DFT results

## trigonal Co2 Ge2 Si1 [P-3m1, no. 164]
r2SCAN results
remark: without LO-TO splitting
highest-frequency Γ mode without LO–TO splitting: 329 cm-1

## rhombohedral CdSe (cadmium selenide) [R3m, no. 160]
PBEsol results
remark: without LO-TO splitting
highest-frequency Γ mode without LO–TO splitting: 197 cm-1

## hexagonal Al3 Ge2 Sc3 Zn1 [P-62m, no. 189]
PET-OMAD-S (machine-learned potential) results
remark: without LO-TO splitting
highest-frequency Γ mode without LO–TO splitting: 319 cm-1

## orthorhombic Al5 Nb1 [Amm2, no. 38]
HSE06 results
remark: without LO-TO splitting
highest-frequency Γ mode without LO–TO splitting: 327 cm-1

## CsHg2InSe4 [I222]
PET-MAD-S 1.6+D3(BJ) (machine-learned potential) results
remark: without LO-TO splitting
highest-frequency Γ mode without LO–TO splitting: 243 cm-1

## Ba2CoGa [R3m]
r2SCAN results
remark: without LO-TO splitting
highest-frequency Γ mode without LO–TO splitting: 186 cm-1

## monoclinic Pb2 S1 Se4 Te1 Zn4 [Cm, no. 8], lattice parameters set to Zn4Hg2Se4TeS values
r2SCAN results
remark: without LO-TO splitting
highest-frequency Γ mode without LO–TO splitting: 272 cm-1

## trigonal Al1 F6 Li1 Rb2 [P-3m1, no. 164], -3% equibiaxial strain in (11-20)
PET-MAD-S 1.6 (machine-learned potential) results
remark: without LO-TO splitting
highest-frequency Γ mode without LO–TO splitting: 764 cm-1

## cubic Mg4 O1 Te3 [P-43m, no. 215]
r2SCAN results
remark: without LO-TO splitting
highest-frequency Γ mode without LO–TO splitting: 387 cm-1

## monoclinic Au1 Cl2 H1 K4 [P2/m, no. 10]
r2SCAN results
remark: without LO-TO splitting
highest-frequency Γ mode without LO–TO splitting: 449 cm-1

## Na2CaHfTe4 [P2/m], at 4 GPa
r2SCAN results
remark: without LO-TO splitting
highest-frequency Γ mode without LO–TO splitting: 233 cm-1

## rhombohedral Al3 Ga1 N4 [R3m, no. 160], at p = 8 GPa
PBEsol results
remark: without LO-TO splitting
highest-frequency Γ mode without LO–TO splitting: 851 cm-1

## Ti2VSi3 [Amm2]
PET-OMat-S (machine-learned potential) results
remark: without LO-TO splitting
highest-frequency Γ mode without LO–TO splitting: 391 cm-1

## tetragonal In2 Sb1 Se1 [P4/mmm, no. 123]
LDA results
remark: without LO-TO splitting
highest-frequency Γ mode without LO–TO splitting: 171 cm-1

## hexagonal Hg1 P2 [P63/mmc, no. 194]
HSE06+D3(BJ) results
remark: without LO-TO splitting
highest-frequency Γ mode without LO–TO splitting: 560 cm-1

## HfVF6 [Fm-3m], on the lattice of HfNbF6
MACE-MPA-0 (machine-learned potential) results
remark: without LO-TO splitting
highest-frequency Γ mode without LO–TO splitting: 571 cm-1